Q: What does GGA-PBEsol give for CaAu5 in F-43m?
A: The heat of formation is -0.40 eV atom⁻¹.

Task: estimate the GGA-PBEsol result for hR24-tungsten triboride in #166.
Answer: volume 9.1 Å³ per atom

Q: What does PET-OMat-S (machine-learned potential) give for Cu₄Ti₃ in #139 (ε_biax = +2% in the (001) plane)?
A: The energy difference ΔE with respect to the unstrained lattice is 7.105 meV atom⁻¹ and the mean in-plane stress σ_∥ (positive = tensile) is 3.987 GPa.

Q: What does rVV10 give for TiMoS3Se in P3m1 (+2.25% uniaxial strain along [11-20])?
A: The N(E) within ~0.2 eV of E_F is 0.434 states/eV per atom, the energy difference ΔE with respect to the unstrained lattice is 4.245 meV atom⁻¹ and the uniaxial stress (tension positive) is 2.980 GPa.